r2SCAN meta-GGA run on Si dangling bond back-bonded to three Si atoms near the HfSiO4/Si(001) interface, 0.5 Å into the Si from interface 2, the lower (001) face of Si against HfSiO4, total charge 0, reaction: Si-H + HF → Si-F + H2 (remark: one path at one site in one model; not checked against measurements) finished: initial-state energy E_IS referenced to the isolated neutral passivated dangling bond and HF(g) = -0.32 eV, energy of the transition state with respect to a lone neutral passivated site and a free HF molecule = 1.11 eV, FS energy vs. lone neutral passivated center and HF(g) = -0.83 eV, reaction energy for infinitely separated reactants and products = -0.98 eV
HISS run on Si dangling bond back-bonded to two Si and one O near the HfO2/Si(001) interface, 0.4 Å into the Si from interface 1, the upper (001) face of Si against HfO2, total charge 0, reaction: Si-H + HF → Si-F + H2 (remark: one path at one site in one model; not checked against measurements) finished: initial-state energy E_IS referenced to the isolated neutral passivated dangling bond and HF(g) = 0.24 eV, energy of the transition state with respect to a lone neutral passivated site and a free HF molecule = 1.02 eV, FS energy vs. lone neutral passivated center and HF(g) = -0.84 eV, reaction energy for infinitely separated reactants and products = -1.12 eV